Simulation summary

| Compound | System | Method | Remark | Result |
|---|---|---|---|---|
| bare m-ZrO2(-111) surface | surface Zr atom (bonded to 6 O, and to O of the adsorbate; 1.4 Å below the adsorbate-free surface's top heavy atom; one of 2 alike) beside reacted EtCOOH (split into C3H5O2 (on Zr) and H (on O)), coverage 0.75 × 10¹⁴ cm⁻² | r2SCAN ΔSCF on r2SCAN+rVV10 geometries | its lab check passed, but had no case like this; its calibration, in a metal, may not carry over; other products may be lower; less sure for a transition metal in a compound | EB(Zr 3d5/2) (adsorbate-free surface E_vac = 0, calibrated to one experimental line) 186.71 eV |
| clean C54-TiSi2(001) | Zr atom (in C9H17N2Zr; bonded to 2 N and 5 C, and to 2 Si and Ti of the surface) of reacted ZrCp(NMe2)3 (split into C9H17N2Zr (on Si and Ti) and C2H6N (on Ti)), coverage 0.64 × 10¹⁴ cm⁻² | r2SCAN ΔSCF on r2SCAN+rVV10 geometries | its lab check passed, but had no case like this; the thin slab distorts; the surface is metastable, as it has a lower form; its calibration, in a metal, may not carry over; other products may be lower; less sure for a transition metal in a compound | binding energy of the Zr 3d5/2 photoemission line (zero at the Fermi level, calibrated using one measured line) 180.09 eV |
| NH2/NH-terminated β-Si3N4(10-10) with 4.5 NH2 nm⁻² and 4.5 NH nm⁻² | Zr atom (bonded to 4 Cl, and to 2 N of the surface) of intact adsorbed ZrCl4, coverage 0.76 × 10¹⁴ cm⁻² | PBEsol ΔSCF on r2SCAN+rVV10 geometries | its lab check passed, but had no case like this; its calibration, in a metal, may not carry over; less sure for a transition metal in a compound | EB(Zr 3d5/2) (adsorbate-free surface E_vac = 0, calibrated to one experimental line) 185.82 eV |
| hydroxylated anatase TiO2(001), with 4.7 terminal OH per nm² | Zr atom (in C11H24N3Zr; bonded to 3 N and 5 C, and to O of the surface) of reacted ZrCp(NMe2)3 (turned into C11H24N3Zr (with H from the slab, on O)), coverage 0.78 per nm² | HSE06 ΔSCF on r2SCAN+rVV10 geometries | its lab check passed, but had no case like this; the real surface's full reconstruction is left out; its calibration, in a metal, may not carry over; other products may be lower; less sure for a transition metal in a compound | EB(Zr 3d5/2) (adsorbate-free surface E_vac = 0, calibrated to one experimental line) 185.87 eV |
| silicon (100) surface in the 2×1 reconstruction with one fluorine atom bonded to each dimer atom | Zr atom (bonded to 4 N, and to F of the surface) of intact adsorbed Zr(NMe2)4, coverage 0.85 × 10¹⁴ cm⁻² | r2SCAN ΔSCF on r2SCAN+rVV10 geometries | its lab check passed, but had no case like this; its calibration, in a metal, may not carry over; at best metastable, as a reacted form is lower; less sure for a transition metal in a compound | EB(Zr 3d5/2) (adsorbate-free surface E_vac = 0, calibrated to one experimental line) 186.44 eV |